Computed values

Task: estimate the GGA-PBEsol result for AlAuS2 (P2/c) (+2.25% uniaxial deformation along [001]).
Answer: computed bandgap energy 0.57 eV

Q: What does evGW0@PBEsol give for hafnium disulfide (R-3m) (+1% uniaxial deformation along [0001]) (remark: doubtful: the step to a band edge, which was taken from another method's bands, may not hold here)?
A: The computed bandgap energy is 2.06 eV.
When unstrained HfS2 (P-3m1) is measured, the band gap is 1.96 eV (indirect).